Computed values

compound	method	remark	Schottky barrier to the conduction band [eV]	Schottky barrier to the valence band [eV]
Fm-3m Pb(100) on P4/nmm PrOCl(001)	r²SCAN+rVV10 with HSE06 band edges	this method failed a lab check: a barrier's change between two metals on one substrate; 4f levels left out	1.68	4.21